Calculated properties

- alpha-quartz SiO2 [P3221], S on O's site next to a vacancy of O, charge -1, spin 1/2, about C1 symmetry, nucleus: O with 2 Si at 1.58 to 1.68 Å, 3.8 Å from the atom with the most spin: HSE (remark: a lower, rearranged state exists) Fermi contact hyperfine coupling a$_{iso}$ of ¹⁷O -100 MHz, ¹⁷O anisotropic HFCC A$_{aniso}$ (A∥ = A$_{iso}$ + 2A_aniso) -7.54 MHz, electric quadrupole interaction constant eQV_zz/h of O-17 -5.21 MHz, η$_{Q}$ 0.26, ∫(ρ↑ − ρ↓) dV over the atom's Voronoi cell 0.067 electrons, s contribution to the site's PAW-sphere spin magnetisation 0.011 electrons
- Ge(110), with one H on each top Ge atom, etch step (*Ge)(*GeH)2GeCl + H2O(g) → (*Ge)(*GeH)GeCl(OH) + *GeH2 (H2O breaking the Ge-Ge chain bond), 1.36 nm² cell: rev-vdW-DF2//r2SCAN+rVV10 (remark: r2SCAN+rVV10 missed its lab check on barriers) intrinsic activation barrier (referenced to the adsorbed reactants) 2.40 eV, barrier height relative to the separated reactants 2.17 eV, E$_{a}$,rev 0.92 eV